Simulation summary

1. insertion reaction SiF4 + SiF2 → SiF3SiF3 in the gas phase: ωB97X-D3(BJ) activation entropy at 298 K and 1 bar (from separated reactants, singlet path) -150.2 J/(mol K), zero-point contribution to the activation enthalpy (from separated reactants, singlet path) 2.5 kJ/mol
2. the gas-phase ligand exchange SiHCl2CH2CH3 + Zn(C2H5)2 → SiCl2(CH2CH3)2 + ZnH(C2H5): ωB97X-D3(BJ) activation entropy at 298 K and 1 bar (from separated reactants, singlet path) -205.2 J/(mol K), zero-point contribution to the activation enthalpy (from separated reactants, singlet path) 4.8 kJ/mol
3. gas-phase abstraction WH2Cp2 + Br → WHCp2 + HBr: ωB97X-D3(BJ) activation entropy at 298 K and 1 bar (from separated reactants, doublet path) -113.3 J/(mol K), zero-point contribution to the activation enthalpy (from separated reactants, doublet path) -7.9 kJ/mol
4. the gas-phase protolysis MgCp2 + CH3OH → Mg(CH3O)Cp + CpH: ωB97X-D3(BJ) activation entropy at 298 K and 1 bar (from separated reactants, singlet path) -142.1 J/(mol K), zero-point contribution to the activation enthalpy (from separated reactants, singlet path) -8.7 kJ/mol